Computed values

hydroxylated wurtzite ZnO(0001) with a bridging OH density of 5.6 × 10¹⁴ cm⁻², surface Zn atom (bonded to 4 O; 1.2 Å below the adsorbate-free surface's top heavy atom; one of 3 alike) beside the adsorbed product of the step O-H* + GaMe3 → O-GaMe2* + CH4, 0.92 nm⁻² coverage by HSE06 ΔSCF on r²SCAN+rVV10 geometries (remark: its lab check passed, but had no case like this; the slab has an unscreened polarization field; the slab's own field lowers the top's lines by roughly 0.2 eV against the substrate's; the product may have lower forms) → core-level Zn 2p3/2 binding-energy shift (relative to the substrate's own line) 0.68 eV
a-InGaZnO4 (6.9 OH/nm²), surface Zn atom (bonded to 4 O, and to Cl of the adsorbate; 3.4 Å below the adsorbate-free surface's top heavy atom) beside intact adsorbed SiCl4, 0.86 nm⁻² coverage by HSE06 ΔSCF on r²SCAN+rVV10 geometries (remark: its lab check passed, but had no case like this; one small patch, and a learned potential made the glass; the surface is metastable, as it has a lower form; at best metastable, as a reacted form is lower) → core-level Zn 2p3/2 binding-energy shift (relative to the substrate's own line) 0.25 eV